{"compound": "Fe2WN3", "space_group": "P-6m2", "method": "r2SCAN meta-GGA", "ΔE_f [eV per atom]": -0.3}